According to LDA, MnPSe4 (C2/m) has a DOS near E_F (about ±0.4 eV) of 0.336 states/eV per atom, a spin polarisation near the Fermi level of 3.68 % and a highest spin moment of any atom of 3.038 μB. According to r2SCAN, the Pb(Si) defect (site 8 of 8) in Si₄CGe₃ (Pmm2) (dopant: Pb, 6.25%) has a DOS near E_F (about ±0.4 eV) of 0.094 states/eV per atom. According to PBEsol, the Nᵢ (q = 0) defect in PdCu₃ (P6₃/mmc) (24-atom supercell) has a DOS near E_F (about ±0.4 eV) of 0.346 states/eV per atom. At the HSE06 level, the V(Ti) (q = 0) defect in orthorhombic TiNiSi (24-atom supercell) shows a DOS near E_F (about ±0.4 eV) of 0.417 states/eV per atom. At the r2SCAN level, the S(As) defect in LiRaAgAs₂ (I4̄m2) (1-in-10 replacement) shows a DOS near E_F (about ±0.4 eV) of 0.202 states/eV per atom. At the PBEsol level, the V(Y) (q = 0) defect (16-fold site) in Y₄Ni₂InSn₄ (P1̄) (33-atom supercell) shows a DOS near E_F (about ±0.4 eV) of 0.547 states/eV per atom. At the LDA level, the Sb(Al) defect in khatyrkite (Al₂Cu) (dopant: Sb, 25%) shows a DOS near E_F (about ±0.4 eV) of 0.310 states/eV per atom. According to LDA, the Au(Pt) defect (site 1 of 4) in Pt₉Zn₂Sn (P4/mmm) (1-in-18 replacement) has a DOS near E_F (about ±0.4 eV) of 0.661 states/eV per atom.